Computed values

crystal, symmetry, system, experiment, method, remark, result
calcite-type GaBO3, R-3c, -, -, DFT-r2SCAN, -, computed band gap 4.98 eV
Cd3Zn3Se2Te4, P3m1, -, -, HSE06@PBE, -, computed band gap 0.86 eV
InBN2, Pmmn, -, -, DFT (LDA), -, "computed direct gap E_g,dir 0.592 eV"
Cs2FI, R-3m, at 4.5 GPa, -, r2SCAN+D3(BJ), -, "computed direct gap E_g,dir 4.331 eV"
BaSrNBr, R3m, +1.2% strain applied along the [0001] axis, -, PET-MAD-S 1.6 (machine-learned potential), -, atomic volume 27.1 Å^3/atom
lead zirconium hafnium oxide Pb2ZrHfO6, R3m, -, -, revPBE, doubtful: it includes the strain energy of another functional's geometry, formation energy -2.35 eV atom⁻¹
intermetallic Fe2PtNi, Pmmm, -, -, DFT-r2SCAN, -, magnetization M 1.80 μ_B/atom
MgZnGaAl3O8, R3m, -0.8% isotropic strain within the (0001) plane, -, DFT-PBEsol, -, relative change in the (0001) interplanar spacing 0.453 %
barium zirconium hafnium oxide Ba3ZrHf2O9, Cmmm, -, -, DFT-PBE, -, density ρ 7.477 g cm⁻³; mean NN distance 2.270 Å; lattice parameter a 5.947 Å; lattice parameter b 17.84 Å; unit cell dimension c 4.204 Å; mean bond length between the Hf site and its 6 nearest neighbours 2.098 Å
orthorhombic La2Ti2O7, Cmc21, "-2.25% equibiaxial strain in (001), other strain components zero", "unstrained La2Ti2O7 (monoclinic perovskite, P21): band gap = 3.8 eV", DFT-PBE, -, "computed direct gap E_g,dir 3.149 eV"
FeAl, Pm-3m, +1.6% biaxial strain in the (001) plane, -, EAM (force field), -, strain-induced change in total energy 1.682 meV per atom; average in-plane stress (tensile positive) 1.185 GPa
copper gallium selenide CuGaSe2, P4/mmm, +3% strain applied along the [001] axis, -, DFT-PBEsol, -, density of electronic states g(E) within roughly 0.2 eV on either side of the Fermi level 0.420 states/eV per atom; Fermi velocity averaged over the Fermi surface 7.337 10⁵ m/s; strain-induced change in total energy 6.165 meV per atom
Ga3AlAs4, I-42m, +1% biaxial strain in the (100) plane, "Ga0.75Al0.25As (alloy, F-43m): band gap = 1.81 eV (film, 300 K, direct, reflectivity)", optB86b-vdW, -, computed band gap 0.63 eV
Zn4Te2SSe, Amm2, at 4 GPa, -, DFT-PBEsol, -, d_max from Te to its first coordination shell 2.561 Å; volume change -5.699 %
titanium oxide TiO2, P3221, -, "TiO2 (rutile, P42/mnm): density = 4.2 g/cm³", DFT-PBEsol, -, lattice parameter a 5.712 Å; unit cell dimension c 6.274 Å; density ρ 2.244 g cm⁻³; mean NN distance 1.808 Å; shortest Ti nearest-neighbour distance 1.808 Å; d_max from Ti to its first coordination shell 1.808 Å
MgReSbBi, I4/mmm, at 1 GPa, -, optB88-vdW, -, atomic volume 23.6 Å^3/atom
Ta3NbO10, Pm, -3.6% biaxial strain in the (001) plane, -, PBE0@PBE, -, "computed direct gap E_g,dir 5.405 eV"
intermetallic Ru5Rh, Pmm2, +1.5% strain applied along the [100] axis, -, PET-OMAD-S (machine-learned potential), -, atomic volume 13.4 Å^3/atom
FePd, P63/mmc, -1% biaxial strain in the (0001) plane, -, DFT-PBEsol, -, relative change in the (0001) interplanar spacing 0.724 %
MgCuO2, Pmn21, -, -, MACE-MPA-0 (machine-learned potential), -, K_0 120 GPa
Pb5GeS4Se2, C2/m, -, -, DFT-PBE, doubtful, electron band mass 0.14 mₑ
magnesium mercury zinc sulfide MgHg3Zn2S6, P3m1, -0.75% strain applied along the [0001] axis, -, DFT-PBE, -, lattice parameter a 4.072 Å; unit cell dimension c 19.93 Å; density ρ 5.507 g cm⁻³; mean NN distance 2.448 Å; shortest Zn nearest-neighbour distance 2.342 Å; d_max from Zn to its first coordination shell 2.447 Å
α-quartz SiO2, P3121, +0.75% biaxial strain in the (0001) plane, -, PET-OMAD-S (machine-learned potential), -, lowest Γ-point phonon frequency excluding acoustic modes (imaginary reported as negative) 117.4 cm-1
tin silicide SnSi4, Cm, -1.2% isotropic strain within the (001) plane, -, GFN1-xTB (tight binding), -, strain-induced change in total energy 3.273 meV per atom; average in-plane stress (tensile positive) -1.802 GPa